Crystal, Space group, System, Functional, RPA reaction energy for release of solid Zn [eV per Zn atom]
orthorhombic ZnSnSbP, I2_12_12_1, reaction: release_Zn, the RPA on a reaction (on r2SCAN's orbitals), -0.09